1. NaGaH$_2$ (Cmcm): r2SCAN ΔE$_f$ -0.2 eV atom⁻¹
2. BeHg$_3$S$_4$ (I$\bar{4}$2m): HSE06 lowest ω$_{opt}$(Γ) (< 0 if imaginary) 34.15 cm^-1
3. Al$_3$BAs$_4$ (R3m): optB88-vdW calculated band-gap energy 0.3 eV
4. Na$_2$LiTlI$_4$ (Cmmm), +1% biaxial strain in the (010) plane: RS-DDH calculated minimum direct band gap 4.824 eV
5. OsRuSb$_4$ (P2/m): LDA V/N 21 A^3/atom
6. Ti$_2$WNi (P4/mmm): PET-OMat-S (machine-learned potential) bulk modulus 164 GPa
7. HgMn$_3$S$_2$Te$_2$ (R3m), on the lattice of HgZn3S2Te2: PET-OMat-S (machine-learned potential) (remark: without LO-TO splitting) highest Γ-point phonon frequency 314 cm^-1
8. Ni$_2$PdS$_4$ (Cmmm), at 3 GPa: HSE06 V/N 15 A^3/atom